Formula & Space group & Theory & Result \\
\hline
Ir4 Rh1 Ti5 & P4/mmm & r2SCAN & ε2^inter(3 eV) 24; ε2^inter(5 eV) 14 \\
Au2 In5 Sr4 & P2/m & r2SCAN & ε2^inter(0.5 eV) 82; ε2^inter(0.75 eV) 52; ε2^inter(1 eV) 33; ε2^inter(1.25 eV) 24; ε2^inter(1.5 eV) 17; ε2^inter(2 eV) 10 \\
In2 Ir1 La4 & C2/m & r2SCAN & ε2^inter(0.5 eV) 62; ε2^inter(0.75 eV) 46; ε2^inter(1 eV) 37; ε2^inter(1.25 eV) 27; ε2^inter(1.5 eV) 20; ε2^inter(2 eV) 16 \\
Bi3 In1 Pd1 & C2/m & r2SCAN+rVV10 & ε2^inter(3 eV) 15; ε2^inter(5 eV) 5.3 \\
Al1 La1 Ni1 Zn2 & Imm2 & r2SCAN & ε2^inter(3 eV) 9.4; ε2^inter(5 eV) 6.3 \\
Bi1 Ga3 & P63/mmc & r2SCAN & ε2^inter(0.5 eV) 127; ε2^inter(0.75 eV) 98; ε2^inter(1 eV) 76; ε2^inter(1.25 eV) 70; ε2^inter(1.5 eV) 39; ε2^inter(2 eV) 30 \\
TiTaCrMn & F-43m & r2SCAN & ε2^inter(3 eV) 25; ε2^inter(5 eV) 19 \\
Fe1 La1 N1 Si1 & P4/nmm & r2SCAN & ε2^inter(3 eV) 10; ε2^inter(5 eV) 6.4 \\
Ba3 Ga1 In1 Si2 & Imm2 & r2SCAN & ε2^inter(0.5 eV) 7.0; ε2^inter(0.75 eV) 7.1; ε2^inter(1 eV) 12; ε2^inter(1.25 eV) 12; ε2^inter(1.5 eV) 11; ε2^inter(2 eV) 14 \\
FeCoPdPt & I-4m2 & r2SCAN & ε2^inter(3 eV) 14; ε2^inter(5 eV) 6.9 \\
Ta2 V1 W1 & Fm-3m & r2SCAN & ε2^inter(3 eV) 18; ε2^inter(5 eV) 17 \\
Mo1 Ru1 Zn1 & I4mm & r2SCAN & ε2^inter(3 eV) 25; ε2^inter(5 eV) 12 \\